First-principles data

trigonal ScIn2GaN4 in P3m1 was studied in DFT (LDA), where its calculated band gap equals 0.92 eV.
Within revPBE0, monoclinic Mn3ZnS2Te2 in Pm (+1.2% [001]/[010] shear strain) is found to have a calculated band gap of 2.90 eV.
monoclinic Ga2Al3As5 in Cm (-1.6% uniaxial strain parallel to [100]) was studied in DFT-HSE06, where its largest Al–ligand distance in the first coordination shell equals 2.457 Å and its strain averaged over the two transverse directions equals 0.331 %.
Within DFT-HSE06, InGaBi2O8 in P-1 is found to have a calculated band gap of 1.23 eV.
Within DFT-HSE06, tetragonal BePbN2 in I-42d (remark: doubtful) is found to have a formation energy of 0.19 eV per atom.
orthorhombic TiAg4Al in Cmmm was studied in r2SCAN+SOC, where its formation energy equals -0.02 eV per atom.
Within DFT-HSE06, rhombohedral Sn3Ge2CPb2 in R3m is found to have a mean atomic volume of 28.8 Å³ per atom.
Within WC, monoclinic Ca4ClF7 in Pm is found to have a mean atomic volume of 15.0 Å³ per atom.